Formula; Functional; Remark; Rate per path of hopping in the second easiest direction (25 °C) [s⁻¹]; Rate per path of hopping in the second easiest direction (100 °C) [s⁻¹]; Rate per path of hopping in the second easiest direction (250 °C) [s⁻¹]; Rate per path of hopping in the second easiest direction (400 °C) [s⁻¹]
individual Ir atom on the (101̄0) surface of Co; transition-state theory on RPBE; the same calculation in r2SCAN+rVV10 missed its lab check on barriers; 5.9e-08; 0.00046; 13; 3600
a single Ag adatom on bare GaN(10-10); transition-state theory on PBEsol with r2SCAN+rVV10's prefactor; "the same calculation in r2SCAN+rVV10 missed its lab check on barriers; the prefactor is assumed, and may be tenfold off"; 92; 11000; 2.7e+06; 5.7e+07
individual F atom on the (110) surface of Mo; transition-state theory on RPBE with r2SCAN+rVV10's prefactor; the same calculation in r2SCAN+rVV10 missed its lab check on barriers; 1.1e+08; 9.5e+08; 1.1e+10; 4.3e+10
individual Mo atom on the (110) surface of Ag; transition-state theory on r2SCAN+rVV10; "this method missed its lab check on barriers; the adatom is metastable, as it's lower once it enters or rearranges the surface"; 2.9e-06; 0.012; 170; 33000
isolated Ir adatom on Cu(110) under 1.5% biaxial tensile strain; transition-state theory on r2SCAN+rVV10; "not checked against measurements; the adatom is metastable, as it's lower once it enters or rearranges the surface"; 4e-28; 3.8e-20; 4.7e-11; 5.2e-06
individual Ir atom on the (110) surface of Rh; transition-state theory on RPBE with PBEsol's prefactor; "the same calculation in r2SCAN+rVV10 missed its lab check on barriers; functionals disagree on its spin"; 9.9e-15; 1.8e-09; 0.0018; 3.7
individual Rh atom on the (101̄0) surface of Ru; transition-state theory on PBEsol; the same calculation in r2SCAN+rVV10 missed its lab check on barriers; 1.5e-11; 6.7e-07; 0.13; 110
adsorbed Ge monomer on the p(2×2) buckled-dimer phase of clean Si(100); transition-state theory on PBEsol with r2SCAN+rVV10's prefactor; "the same calculation in r2SCAN+rVV10 missed its lab check on barriers; probably depends on the cell's size"; 0.0033; 4.2; 15000; 1.4e+06
individual Ir atom on the (211) surface of W; transition-state theory on PBEsol; "the same calculation in r2SCAN+rVV10 missed its lab check on barriers; the search for paths was incomplete; a saddle lies slightly off the traced path"; 4.2e-16; 1.3e-10; 0.00026; 0.77
one gold atom adsorbed on the bare (001) face of β-phase Mo₂N; transition-state theory on r2SCAN+rVV10 with rev-vdW-DF2's prefactor; "this method missed its lab check on barriers; the slab's magnetism may be an artefact"; 0.00011; 0.22; 1300; 160000
a single Cu adatom on bare AlN(10-10); transition-state theory on rev-vdW-DF2 with r2SCAN+rVV10's prefactor; the same calculation in r2SCAN+rVV10 missed its lab check on barriers; 0.00012; 0.29; 2000; 270000
lone Cu ad-atom directly on GaAs(110), with no layer in between; transition-state theory on rev-vdW-DF2 with r2SCAN+rVV10's prefactor; "the same calculation in r2SCAN+rVV10 missed its lab check on barriers; the adatom is metastable, as it's lower once it enters or rearranges the surface"; 0.019; 12; 18000; 1e+06
isolated Pt adatom on Pt(110); transition-state theory on RPBE with PBEsol's prefactor; the same calculation in r2SCAN+rVV10 missed its lab check on barriers; 1.2e-11; 5.6e-07; 0.12; 110
isolated Ni adatom on Ni(110); transition-state theory on r2SCAN+rVV10 with RPBE's prefactor; this method missed its lab check on barriers; 1.3e-10; 4.1e-06; 0.52; 360
single Si adatom on bare C54-TiSi2(001); transition-state theory on rev-vdW-DF2 with r2SCAN+rVV10's prefactor; "the same calculation in r2SCAN+rVV10 missed its lab check on barriers; the thin slab distorts; the surface is metastable, as it has a lower form"; 0.0028; 3.3; 11000; 960000
lone Mo ad-atom directly on NiAl(110), with no layer in between; transition-state theory on RPBE with r2SCAN+rVV10's prefactor; "the same calculation in r2SCAN+rVV10 missed its lab check on barriers; functionals disagree on its spin"; 53000; 1.7e+06; 8.7e+07; 7.8e+08
single ruthenium adatom on the bare NiSi(010) surface indexed in the Pnma setting with b as the smallest lattice parameter; transition-state theory on rev-vdW-DF2 with r2SCAN+rVV10's prefactor; "the same calculation in r2SCAN+rVV10 missed its lab check on barriers; probably depends on the cell's size; the thin slab distorts; the surface is metastable, as it has a lower form"; 1.6e-44; 4.1e-33; 4.3e-20; 7.1e-13
single Zn adatom on bare α-quartz SiO2(0001), closed by siloxane bridges; transition-state theory on r2SCAN+rVV10; "this method missed its lab check on barriers; the prefactor is assumed, and may be tenfold off; only a scale, as the barrier is under 3 kT"; 2.4e+12; 3.7e+12; 6.4e+12; 9.3e+12